A sheet of Cr2F3Cl3 in R3, rhombohedral (layer number N = 1) was studied in LDA+U (remark: doubtful), where its ionisation energy equals 7.23 eV.
BiSbTe3 in P2/m, monoclinic was studied in PBEsol+D3 (remark: doubtful: it includes the strain energy of another functional's geometry), where its E_f equals -0.17 eV/atom.
A neutral O vacancy (3-fold site) in Cu2CdSnO4 in P312 (24-atom cell, from the pure elements) was studied in r2SCAN meta-GGA (remark: doubtful: it includes the strain energy of another functional's geometry), where its defect formation enthalpy ΔH_f equals 3.69 eV.
In3AlGaN2Sb3 (0 1 0) in Cm, monoclinic (4.0 Å thin film) was studied in DFT (PBE), where its ionisation energy equals 5.09 eV.
A sheet of WSSe in P-3m1 (3 layers) was studied in DFT (PBE) (remark: doubtful), where its electron affinity χ equals 4.30 eV.
CSi2 in C2/m, monoclinic was studied in DFT (PBE), where its density of states within about 0.2 eV of the Fermi energy equals 0.194 states/eV per atom.
A neutral O-site vacancy (VO) in wurtzite zinc monoxide in P63mc, hexagonal (36-atom supercell) was studied in DFT (PBEsol), where its calculated maximum gap around the Fermi energy equals 1.536 eV and its calculated ε(lowest unoccupied) − ε(highest occupied) equals 1.536 eV. In experiments on undoped ZnO (wurtzite, P63mc), the band gap is 3.35 eV (300 K, direct).
Within PBE+D3(BJ), a neutral Te-on-Mo antisite defect (TeMo) (next to 3 S and 3 Se) in ordered MoS0.5SeTe0.5 in P3m1, trigonal (supercell size: 24 atoms, reference: pure elements) is found to have a defect formation enthalpy ΔH_f of 5.01 eV.
Within r2SCAN meta-GGA, Si replacing Al (SiAl) in Heusler TiRu2Al (1 of 8 replaced) is found to have a lattice parameter along the a axis of 6.046 Å, an average distance from the dopant site to its 8 nearest neighbors of 2.584 Å and a change in average atomic volume of -0.533 %.
The (11-20) surface of BaSrGa3Al in P3m1 (4.4 Å film) was studied in DFT (PBEsol), where its surface energy per unit area equals 0.85 J/m^2.
Within DFT-LDA, a sheet of ordered WS1.5Te0.5 in Pmn21, orthorhombic (layer number N = 1) (remark: doubtful: it includes the strain energy of another functional's geometry) is found to have an E_f of -0.74 eV/atom.
Within DFT-LDA, a sheet of zirconium disulphide in P63mc, hexagonal (layer number N = 1) is found to have an electron affinity χ of 5.58 eV.